When the corundum-type In2S3(0001) surface (slab thickness = 6.0 Å) is calculated with LDA, the CBM depth below vacuum is 5.1 eV. We ran HSE06@PBE on the wurtzite AlN(11-20) surface (slab thickness = 4.7 Å) and found that its CBM depth below vacuum is 3.0 eV. Measurements on AlN (wurtzite, P63mc) find an electron affinity of 1.9 eV (298 K). We ran HSE06@PBE on an ultrathin sheet of Ga2TeSe (R3m, No. 160) (2-layer) (remark: doubtful) and found that its CBM depth below vacuum is 4.3 eV. When the cubic double perovskite Ba2YNbO6(110) surface (slab thickness = 9.0 Å) is calculated with PBE, the CBM depth below vacuum is 2.9 eV. When an ultrathin sheet of indium telluride InTe (R3m, No. 160) (layer count 1) is calculated with PBEsol+D3(BJ), the CBM depth below vacuum is 3.9 eV. We ran PBEsol on the zincblende SiC(110) surface (H-terminated 10.8 Å slab) and found that its CBM depth below vacuum is 3.4 eV. When a film with its surfaces parallel to the (110) planes of CdGeAs2 (film thickness ~8 Å, plane indexed on the ordered lattice, N replacing the outermost As atoms) is calculated with PBE+D3, the CBM depth below vacuum is 4.2 eV. We ran r2SCAN+rVV10 on an ultrathin sheet of MoSSe (P-3m1, No. 164) (2-layer) and found that its CBM depth below vacuum is 3.8 eV. We ran PBE+D3(BJ) on the theta-Al2O3(110) surface (slab thickness = 5.7 Å) and found that its CBM depth below vacuum is 3.4 eV. When Al2O3 (phase not stated) is measured, the electron affinity is 1 eV. When the (11-20) surface of Ga3As2Sb (P3m1) (8.4 Å film) is calculated with LAK, the CBM depth below vacuum is 3.8 eV. We ran LDA on a sheet of InGaSSe (R3m) (3 layers) (remark: doubtful) and found that its CBM depth below vacuum is 4.1 eV. We ran PBE on the (100) surface of ZrO2 (Pca21) (10.5 Å film) and found that its CBM depth below vacuum is 3.6 eV. As measured, ZrO2 (phase not stated) has an electron affinity of 2.07 eV. When the (001) surface of PbSO3 (Pnma) (6.8 Å film) is calculated with LDA, the CBM depth below vacuum is 3.1 eV. When an ultrathin sheet of LaOBiSeS is calculated with PBE, the CBM depth below vacuum is 4.3 eV. When the T2-MgAl2C2(10-11) surface (slab thickness = 7.9 Å) is calculated with PW91, the CBM depth below vacuum is 2.0 eV. When the KCNS(010) surface (Pbcm, No. 57) (slab thickness = 6.6 Å) is calculated with r2SCAN+rVV10, the CBM depth below vacuum is 1.6 eV.